Simulation summary

| Crystal | Symmetry | Theory | net magnetization [μB/atom] |
|---|---|---|---|
| Tl$_{3}$GeTe$_{3}$ | No. 2 | r2SCAN+rVV10 | 0.00 |